- Ni3Au7 [C2/m, #12]: DFT (PBEsol) average DOS within approximately ±0.2 eV of the Fermi level 0.773 states/eV per atom
- Ni2Pt2Fe3Mn3 [P4mm, #99]: DFT (PBEsol) volume per atom 12.2 Å³/atom
- In2AuSb [Amm2]: r2SCAN meta-GGA average DOS within approximately ±0.2 eV of the Fermi level 0.340 states/eV per atom, mean magnitude of the group velocity on the Fermi surface 8.847 10⁵ m/s
- GaZnTi6 [Pm-3, #200], under biaxial strain of +3% in the (001) plane: SOGGA average DOS within approximately ±0.2 eV of the Fermi level 0.924 states/eV per atom, total energy per atom referenced to zero strain 21.08 meV atom⁻¹, mean biaxial stress (tension positive) 7.421 GPa